1. Tl$_2$CuNiF$_6$ (P4/mmm, #123): HSE03 (remark: not the ground state; doubtful: it relaxed to a cell whose proportions differ from the given one's by over 8%) electronic density of states near the Fermi level (within about 0.4 eV) 0.004 states/eV per atom, largest local spin magnetic moment μ$_{spin}$ 1.812 Bohr magnetons